Compound & Symmetry & System & Method & Energy relative to the C2 ordering with 100% unlike pairs [meV per atom] \\
\hline
InScGe$_{2}$O$_{7}$ & No. 12 & C2-ordered, unlike-pair fraction 67% & PBEsol & -2.192 \\